Computed values

When CoAu7Si2 [I4/mmm, no. 139] is calculated with PBEsol+SOC, the net magnetization is 0.19 Bohr magnetons per atom.
When Pb7Bi2 [P-31m, no. 162] (ε_biax = -1.6% in the (0001) plane) is calculated with optB88-vdW (remark: doubtful: the k-mesh, or the interpolation on it, may be too coarse), the density of states N(E) averaged over approximately EF ± 0.2 eV is 0.648 states/eV per atom.